Computed values

Task: estimate the MACE-MPA-0 (machine-learned potential) result for intermetallic HfPdAu6 (C2/m) (C2/m ordered phase, 83% dissimilar pairs).
Answer: S-wave velocity of the polycrystalline material 1.350 km s⁻¹ and elastic-constant Debye temperature TD 174.2 K

Q: What does SevenNet-0 (machine-learned potential) give for cobalt nickel aluminum silicide (CoNiAlSi2) (Pm)?
A: The S-wave velocity of the polycrystalline material is 2.493 km s⁻¹ and the elastic-constant Debye temperature TD is 359.5 K.